PdMgLa (space group P-62m, #189), element: Pd by r2SCAN, initial state alone → mean initial-state estimate of the Pd 3d5/2 binding energy 335.88 eV, range of the initial-state estimates of Pd 3d5/2 over the sites 0.18 eV